DFT results

Calculations on Lu₅Ge₃C (P6₃/mcm, #193) with DFT-r2SCAN yield a lattice constant a of 8.236 Å and a lattice constant c of 6.276 Å.
With r2SCAN+rVV10, we obtain for Pca2₁ ZrO₂ with 3.12% Sr on cation sites, compensated by vacancies on 1.56% of O sites (film orientation (111), -2% biaxial strain, Zr₃₁SrO₆₃ simulation cell, one quasi-random structure) (remark: not checked against measurements) a lattice constant a of 5.237 Å, a lattice constant b of 5.030 Å and a lattice constant c of 5.071 Å.